Simulation summary

| Formula | Symmetry | Functional | Result |
|---|---|---|---|
| NbVMo6 | Amm2 | DFT-r2SCAN | hyperbolic window width 0.00 eV; mean imaginary part of the interband dielectric function from 800 to 2500 nm 35 |
| Cu2At3 | Imm2 | r2SCAN+rVV10 | electron occupation of the 3d subshell per copper atom 9.8; band center ε_3d − E_F of occupied Cu states -1.90 eV; electron occupation of the 6p subshell per astatine atom 5.3; band center ε_6p − E_F of occupied At states -2.59 eV |
| ordered Rb1.5Na0.5Se | Ibam | r2SCAN+rVV10 | EFG V_zz (Na) 0.114 ×10²¹ V/m²; Na quadrupolar asymmetry parameter η_Q 0.59; size of the Na NMR quadrupolar coupling C_Q 0.287 MHz; highest-frequency Na NQR line 0.152 MHz; EFG V_zz (Se) 3.95 ×10²¹ V/m²; Se quadrupolar asymmetry parameter η_Q 0.76 |
| Ge3As4 | P-43m | DFT-r2SCAN | formation energy -0.01 eV atom⁻¹ |
| Sc6PS3 | P2_1/m | DFT-r2SCAN | worst-axis ρ_0λ 43.7 ×10⁻¹⁶ Ω m² |
| CsTl2WBr8 | P2/m | r2SCAN+U+rVV10 | net spin moment 0.00 μB/atom |
| Rb2CoF5 | Pmmm | r2SCAN+U shifted to the HSE06 gap | refractive index n_a at 589 nm 1.46; refractive index at 589 nm for light polarized along b 1.49; refractive index along the c axis at 589 nm 1.49 |
| Y2Pd4CuP3 | P-4m2 | DFT-r2SCAN | average QTAIM charge of Y 1.82 e; average QTAIM charge of Pd -0.48 e; average QTAIM charge of Cu 0.06 e; average QTAIM charge of P -0.59 e |
| SrLa2Mn2O7 | I4/mmm | r2SCAN+U | abs. cross section per particle volume (small sphere in water, 400–700 nm) 11 μm²/μm³; abs. cross section per particle volume (small sphere in water, 700–1350 nm) 15 μm²/μm³ |
| KCrP2Se2S5 | C2 | r2SCAN+rVV10 | Néel temperature 13 K; mean-field ordering temperature 22 K; Curie–Weiss temperature -26 K; magnon band width 4.9 meV; spin-wave velocity along the fastest direction 3.0 km s⁻¹; lowest magnon propagation speed 1.1 km s⁻¹ |
| Ba3CrN4 | Pbca | DFT-HSE06 | calculated bandgap 2.30 eV |
| Mn4AuGaN2 | P-6m2 | DFT-r2SCAN | N(E_F) with SOC 0.44 per eV per atom |